DFT results

Formula; Space group; System; Method; Remark; log₁₀(N_vac/N_host) for a trapped N fraction of 0.5 at T = 100 °C; log₁₀(N_vac/N_host) for a trapped N fraction of 0.5 at T = 400 °C; log₁₀(N_vac/N_host) for a trapped N fraction of 0.5 at T = 800 °C
Mo (molybdenum); No. 229; N–vacancy complex; PBEsol on rescaled r2SCAN geometries; not checked against measurements; -26.5; -14.7; -9.3
IrAl; No. 221; N bound to the Al vacancy; r2SCAN+rVV10 on rescaled r2SCAN geometries; "not checked against measurements; the real crystal is probably full of vacancies, unlike this ideal one"; -2.2; -1.3; -0.9
RhSi (rhodium monosilicide); No. 62; N bound to the Si vacancy; RPBE on rescaled r2SCAN geometries; not checked against measurements; -13.8; -8.0; -5.4
Ni3Si (trinickel silicide); No. 221; N bound to the Si vacancy; r2SCAN+rVV10 on rescaled r2SCAN geometries; not checked against measurements; -17.4; -10.3; -7.1
Fe (elemental iron); No. 229; N–vacancy complex, ferromagnetic; RPBE; not checked against measurements; -9.8; -5.5; -3.6
AuAl2 (gold dialuminide); No. 225; N bound to the Al vacancy; RPBE on rescaled r2SCAN geometries; not checked against measurements; -16.9; -9.2; -5.6
NiAl (nickel monoaluminide); No. 221; N bound to the Ni vacancy; r2SCAN+rVV10 on rescaled r2SCAN geometries; not checked against measurements; -14.9; -8.4; -5.4
TaC (tantalum(IV) carbide); No. 225; N bound to the C vacancy; r2SCAN; not checked against measurements; -71.1; -39.4; -24.7
RhAl (rhodium aluminide); No. 221; N bound to the Rh vacancy; PBEsol on rescaled r2SCAN geometries; not checked against measurements; -30.9; -17.2; -10.9